Formula; Symmetry; Case; Functional; Calculated band gap [eV]; experiment
orthorhombic ZrTa₃Ga₂(110) surface; Fmm2; 4.5 Å thin film; HSE06 hybrid DFT; 0.00; -
trigonal MgPbSnSe₃(112̄0) surface; P3m1; 8.3 Å thin film; HSE06 hybrid DFT; 1.93; -
ZrRuIrRh; Pmmm; -; mBEEF; 0.00; -
tetragonal CaCuBi(100) surface; P4/nmm; 11.3 Å thin film; GGA-PBEsol; 0.00; -
Ga4SiO8; C2/m; (110) surface, 8.5 Å film; HSE06 hybrid DFT; 3.93; -
CdHg3Se3S; R3m; -; AM05; 0.00; -
RhPd5; Cmmm; (010) surface, 11.6 Å film; optB88-vdW; 0.00; -
monoclinic Ga₂Te₂S₃; C2/m; -; r2SCAN+rVV10; 0.74; -
L12 AuCu₃(311) surface; -; 4.5 Å thin film; HSE06 hybrid DFT; 0.00; bulk AuCu3 (Pm-3m): band gap = 0 eV (a metal, no gap)
orthorhombic MgCdS₂; Pna2₁; -; HSE12; 3.66; -
Mg2Cd4Se3S2Te; Cm; -; r2SCAN meta-GGA; 1.43; -
V4SiSb2; I4/mcm; (101) surface, 6.3 Å film; HSE06 hybrid DFT; 0.00; -
cubic La₆NiSn₂(111) surface; Fm3̄m; 5.9 Å thin film; HSE06 hybrid DFT; 0.00; -
orthorhombic SrZn₃(100) surface; Pmmn; 6.4 Å thin film; GGA-PBEsol; 0.00; -
rhombohedral Sc₃Rh₄Zn(101̄0) surface; R3̄m; 6.4 Å thin film; HSE06 hybrid DFT; 0.00; -
orthorhombic In₂BiSbO₈; Immm; -; rSCAN; 0.20; -
orthorhombic Sc₃InTi₂Zn₂N₂; Fmmm; -; GGA-PBEsol; 0.00; -
trigonal HfTaSi₂C₄(112̄0) surface; P3m1; 4.9 Å thin film; rMS-RPBEl; 0.00; -
rhombohedral Pd₄Bi₄Te₃Se; R3; -; SCAN; 0.00; -
Cs2TeCl4Br2; I4/mmm; (100) surface, 3.8 Å film; HSEsol; 3.53; -
rock-salt SrPo; -; -; RS-DDH; 2.47; -
rhombohedral Hf₄C₃; R3̄m; -; GGA-PBEsol; 0.00; -
Ti3TaSn2; P-3m1; (10-10) surface, 12.1 Å film; HSE06 hybrid DFT; 0.00; -
rhombohedral Zr₂TaSe₆; R3̄; freestanding sheet, 2 monolayers; vdW-DF2; 0.00; -